First-principles data

LaAgO2 in P63/mmc by r²SCAN → zz component of the Ag electric-field-gradient tensor in its principal axis system -22.0 ×10²¹ V/m², electric field gradient asymmetry η at the silver nucleus 0.00, zz component of the La electric-field-gradient tensor in its principal axis system 24.8 ×10²¹ V/m², electric field gradient asymmetry η at the lanthanum nucleus 0.00, unsigned quadrupole coupling constant (QCC) of La 123 MHz, highest ν_NQR(La) 26.4 MHz
SrPdPtGe2 in P4/nmm by r²SCAN → zz component of the Sr electric-field-gradient tensor in its principal axis system 1.48 ×10²¹ V/m², electric field gradient asymmetry η at the strontium nucleus 0.00, unsigned quadrupole coupling constant (QCC) of Sr 10.9 MHz, highest ν_NQR(Sr) 1.81 MHz, zz component of the Pd electric-field-gradient tensor in its principal axis system 6.07 ×10²¹ V/m², electric field gradient asymmetry η at the palladium nucleus 0.00
rhombohedral Mn₂GaC in #160 by r²SCAN → zz component of the Ga electric-field-gradient tensor in its principal axis system -9.00 ×10²¹ V/m², electric field gradient asymmetry η at the gallium nucleus 0.00, unsigned quadrupole coupling constant (QCC) of Ga 37.2 MHz, highest ν_NQR(Ga) 18.6 MHz, zz component of the C electric-field-gradient tensor in its principal axis system 0.52 ×10²¹ V/m², electric field gradient asymmetry η at the carbon nucleus 0.00
SrAu2As4 in Fddd by r²SCAN+rVV10 → zz component of the Sr electric-field-gradient tensor in its principal axis system -4.05 ×10²¹ V/m², electric field gradient asymmetry η at the strontium nucleus 0.50, unsigned quadrupole coupling constant (QCC) of Sr 29.9 MHz, highest ν_NQR(Sr) 4.88 MHz, zz component of the As electric-field-gradient tensor in its principal axis system -18.2 ×10²¹ V/m², electric field gradient asymmetry η at the arsenic nucleus 0.46
rhombohedral Sr₂YAsO₆ in #148 by r²SCAN → zz component of the Sr electric-field-gradient tensor in its principal axis system 2.10 ×10²¹ V/m², electric field gradient asymmetry η at the strontium nucleus 0.00, unsigned quadrupole coupling constant (QCC) of Sr 15.5 MHz, highest ν_NQR(Sr) 2.59 MHz, zz component of the Y electric-field-gradient tensor in its principal axis system 1.41 ×10²¹ V/m², electric field gradient asymmetry η at the yttrium nucleus 0.00
monoclinic ScMo₅ in #12 by r²SCAN → zz component of the Sc electric-field-gradient tensor in its principal axis system -0.78 ×10²¹ V/m², electric field gradient asymmetry η at the scandium nucleus 0.54, unsigned quadrupole coupling constant (QCC) of Sc 4.16 MHz, highest ν_NQR(Sc) 0.865 MHz
monoclinic Pd₅Au₅Zn₂ in #12 by r²SCAN → zz component of the Zn electric-field-gradient tensor in its principal axis system -1.68 ×10²¹ V/m², electric field gradient asymmetry η at the zinc nucleus 0.14, unsigned quadrupole coupling constant (QCC) of Zn 4.97 MHz, highest ν_NQR(Zn) 1.49 MHz
rhombohedral Ca₃CrTa₃N₈ in #166 by r²SCAN → zz component of the Ca electric-field-gradient tensor in its principal axis system -3.52 ×10²¹ V/m², electric field gradient asymmetry η at the calcium nucleus 0.28, unsigned quadrupole coupling constant (QCC) of Ca 3.47 MHz, highest ν_NQR(Ca) 0.738 MHz, zz component of the Cr electric-field-gradient tensor in its principal axis system -1.08 ×10²¹ V/m², electric field gradient asymmetry η at the chromium nucleus 0.14